Calculated properties

formula, system, theory, remark, initial-state O 1s binding-energy shift (relative to its element's mean in the defect-free film) [eV], initial-state O 1s binding-energy shift (relative to the same atom without the defect) [eV]
amorphous InGaZnO4 of low density (5.53 g/cm³), "O atom (of a hydroxyl; neighbours Zn at 1.99 Å (which has 4 O), Ga at 2.07 Å (5 O), In at 2.22 Å (3 O); H at 0.970 Å; 0.97 Å from the defect) at interstitial H (charge -1; as a hydroxyl; nearest metals Zn at 2.5 Å, Ga at 2.6 Å, In at 2.7 Å, Zn at 2.8 Å and Ga at 3.0 Å)", DFT (r2SCAN), "not checked against measurements; a learned potential made the glass; the structure isn't a minimum in HSE06; metals trap two of the electrons, and in HSE06 such forms are almost never as stable as charge +1; includes a lasting rearrangement of the glass; without the cell's charged background, about 0.2 eV higher per unit of positive charge; with the core hole its sign may differ", 1.42, 1.81